Calculated properties

M-phase (P21/c) HfO2 (001) film with 6 layers of metal ions and vacuum on both sides, with 2 × (O replaced by NH) on each face per 26 Å² cell by LDA on r2SCAN+rVV10 geometries (remark: not checked against measurements; sensitive to the arrangement of H) → absolute value of the vacuum-level discontinuity across the film 0.00 eV
a free-standing (101) film of 5 cation layers cut from tetragonal (P42/nmc) ZrO2, indexed on a 3.6 × 3.6 × 5.2 Å cell, with 4 HF taken up on each face per 45 Å² cell by PBEsol on r2SCAN+rVV10 geometries (remark: not checked against measurements; sensitive to the arrangement of H) → absolute value of the vacuum-level discontinuity across the film 0.01 eV